First-principles data

α-cristobalite SiO2(101) with 4.9 single silanols per nm², band of the O-H stretch of weakly hydrogen-bonded OH bonded to In and Si (one mode per cell) at the reacting site before the step In-O-H* + HfCl4 → In-O-HfCl3* + HCl (earlier: InMe3 binds at O-H and loses Me as CH4, then H2O replaces the grafted group's Me with OH, releasing CH4 (twice)), 1.6 nm² cell by PBEsol => average interatomic distance in the bonds that stretch 1.007 angstrom
niobium (110) surface, bare before adsorption, with 19.6 × 10¹⁴ S atoms/cm² adsorbed, reaction H2S(g) → S(surface) + H2(g), in-plane supercell area: 0.92 nm2 by RPBE//r2SCAN+rVV10 (remark: r2SCAN+rVV10 missed its lab check; a rebuilt layer, which a real surface needn't reach) => avg. reaction energy, zero to current coverage -1.77 eV